According to r2SCAN on HSE06 geometries, a Zr–N defect pair (Zr_Hf–N_i) in monoclinic hafnium dioxide (space group P2_1/c, monoclinic) (charge 0, spin 1/2, about C1 symmetry, nucleus: Hf with 7 O at 2.07 to 2.29 Å and 1 N at 2.21 Å, 2.21 Å from the atom with the most spin) (remark: this charge is never the stable one; the isotropic part lacks core polarization) has an isotropic ¹⁷⁷Hf hyperfine coupling a of -12.7 MHz and an axial ¹⁷⁷Hf hyperfine coupling b (A∥ = a + 2b) of -0.24 MHz.